Simulation summary

With r2SCAN+rVV10 with HSE06 band edges, we obtain for Fddd BaAu2P4(001) on R-3c InF3(01-12) a conduction band step from InF3 to BaAu2P4 of -0.277 eV.